Calculated properties

2-electron reduction of aqueous [Sn(C₆H₄O₂)(OH)₄]²⁻, with uptake of 2 H⁺, to [Sn(C₆H₄O₂)(OH)₂]²⁻ and 2 H₂O, ligand, in any protonation state: catecholate by ωB97M-V/SMD//B3LYP-D4 with 12 explicit outer waters plus a DLPNO-CCSD(T) correction found without them (remark: the method's mean absolute error on like measurements is 0.08 V) -> standard half-cell reduction potential versus SHE -0.27 V
aqueous half-reaction [TeOF2(OH)3]⁻ + 2 H⁺ + 2 e⁻ ⇌ [TeF2(OH)3]⁻ + H2O by ωB97M-V/SMD//B3LYP-D4 with no outer waters (remark: this method missed its lab check; the method's mean absolute error on like measurements is 0.49 V) -> standard half-cell reduction potential versus SHE 1.06 V